Calculated properties

Within LAK on r2SCAN geometries, a Ga atom (bonded to 4 O; to 5 O without the defect; 3.63 Å from the defect) at interstitial H (charge +1; as a hydroxyl; nearest metals Ga at 2.2 Å, Ga at 2.4 Å, Ga at 2.5 Å, In at 2.9 Å and Ga at 3.3 Å) in a-InGaO (In:Ga = 1:2) (remark: such values missed their lab check; a learned potential made the glass) is found to have a nuclear quadrupole coupling constant C_Q of ⁷¹Ga of 25.1 MHz.

A Ga atom (bonded to 4 O; 3.00 Å from the defect) at interstitial H (charge -1; as H on metal; nearest metals Zn at 1.7 Å, Zn at 1.7 Å, Ga at 2.6 Å, Ga at 3.0 Å and Zn at 3.4 Å) in amorphous Ga-Zn oxide (Ga:Zn = 1:1) was studied in r2SCAN (remark: such values missed their lab check; a learned potential made the glass; the structure isn't a minimum in HSE06; usually not the lowest form at this charge), where its nuclear quadrupole coupling constant C_Q of ⁷¹Ga equals -24.0 MHz and its η_Q equals 0.74.

Within LAK on r2SCAN geometries, a Ga atom (with a share of the trapped electrons; neighbours O at 1.89, 1.94 and 2.01 Å; nearest metal Zn at 2.47 Å; 1.8 Å from the defect) at an O vacancy holding one H (charge -1; as H on metal; the missing O was bonded to 1 In, 1 Ga and 1 Zn; nearest metals Zn at 1.5 Å, Ga at 1.8 Å, In at 2.0 Å, Ga at 2.7 Å and Zn at 3.5 Å) in amorphous 2:1:1 indium-gallium-zinc oxide (remark: such values missed their lab check; a learned potential made the glass; the structure isn't a minimum in HSE06; it may ionize in a larger cell; metals trap two of the electrons, and in HSE06 such forms are almost never as stable as charge +1) is found to have a nuclear quadrupole coupling constant C_Q of ⁷¹Ga of -26.6 MHz and a η_Q of 0.31.

Within r2SCAN, a Ga atom (bonded to 4 O; to 5 O without the defect; 3.18 Å from the defect) at interstitial H (charge -1; as H on metal; nearest metals Zn at 1.7 Å, Ga at 1.7 Å, Zn at 2.6 Å, Ga at 3.2 Å and In at 3.3 Å) in amorphous 1:1:2 indium-gallium-zinc oxide (remark: such values missed their lab check; a learned potential made the glass; usually not the lowest form at this charge; includes a lasting rearrangement of the glass) is found to have a nuclear quadrupole coupling constant C_Q of ⁷¹Ga of 15.7 MHz and a η_Q of 0.07.

Within r2SCAN, a Ga atom (bonded to 4 O; 3.12 Å from the defect) at an O vacancy (charge 0; the missing O was bonded to 2 Ga and 1 Zn; nearest metals Zn at 1.6 Å, Ga at 1.7 Å, Ga at 2.4 Å, Ga at 3.1 Å and Ga at 3.2 Å) in a-GaZnO (Ga:Zn = 2:1) (remark: such values missed their lab check; a learned potential made the glass) is found to have a nuclear quadrupole coupling constant C_Q of ⁷¹Ga of 17.5 MHz and a η_Q of 0.75.

A Ga atom (bonded to 4 O at 1.83 to 1.86 Å) (the 2nd highest in coupling of 3 such) in a-InGaO (In:Ga = 1:5) (defect-free, melt-quenched sample 3) was studied in HSE06 on r2SCAN geometries (remark: such values missed their lab check; a learned potential made the glass), where its nuclear quadrupole coupling constant C_Q of ⁷¹Ga equals 13.9 MHz.

Within HSE06 on r2SCAN geometries, a Ga atom (bonded to 4 O; 3.79 Å from the defect) at an O vacancy (charge +2; the missing O was bonded to 2 In, 1 Ga and 1 Zn; nearest metals In at 2.3 Å, In at 2.5 Å, Ga at 2.5 Å, Zn at 2.5 Å and In at 3.3 Å) in amorphous 1:2:1 indium-gallium-zinc oxide (remark: such values missed their lab check; a learned potential made the glass) is found to have a nuclear quadrupole coupling constant C_Q of ⁷¹Ga of 14.0 MHz.

A Ga atom (bonded to 4 O; 2.44 Å from the defect) at an O vacancy with one H 4.0 Å away (charge -1; as H on metal; the missing O was bonded to 4 In; the metals nearest to the vacant site are In at 1.7 Å, In at 1.9 Å, In at 2.0 Å, Zn at 3.7 Å and Ga at 3.8 Å) in amorphous 4:1:1 indium-gallium-zinc oxide was studied in r2SCAN (remark: such values missed their lab check; a learned potential made the glass; metals trap two of the electrons, and in HSE06 such forms are almost never as stable as charge +1), where its nuclear quadrupole coupling constant C_Q of ⁷¹Ga equals 14.6 MHz and its η_Q equals 0.54.